DFT results

Y4Zr3O12 (P1, No. 1), without spin polarization
functional: r²SCAN
density ρ: 5.46 g/cm³
cohesive energy E_c: 7.40 eV per atom

zircon-type scandium arsenate
functional: HSE
calculated smallest direct gap: 6.00 eV

HfW7 (Im-3m, No. 229)
functional: PBEsol+DMFT at 600 K with a fixed double counting, paramagnetic
energy gap from paramagnetic DMFT: 0.0 eV
m*/m_band (DMFT): 1.06
linear specific-heat coefficient γ (DMFT, per f.u.): 6.9 mJ/(mol K²)
DMFT instantaneous local magnetic moment: 1.708 μB
DMFT persistent local moment: 0.04 μB

AgMgGaSe3 (Cc, No. 9)
functional: r²SCAN
density ρ: 4.76 g/cm³
decomposition energy (negative if stable): 19 meV atom⁻¹
cohesive energy E_c: 3.33 eV per atom